We ran r2SCAN on an O atom (bonded to 1 In and 2 Ga; 3.73 Å from the defect) at interstitial H (charge +1; as a hydroxyl; nearest metals Ga at 2.4 Å, Zn at 2.4 Å, In at 3.1 Å, Ga at 3.3 Å and Ga at 3.3 Å) in reduced-density amorphous InGaZnO₄ (ρ = 5.24 g cm⁻³) (remark: not checked against measurements; a learned potential made the glass; without the cell's charged background, about 0.2 eV higher per unit of positive charge; with the core hole its sign may differ) and found that its initial-state ΔBE(O 1s) vs. the O mean in the defect-free film is 0.38 eV and its O 1s binding energy shift without final-state effects, relative to the same atom in the absence of the defect is 0.10 eV.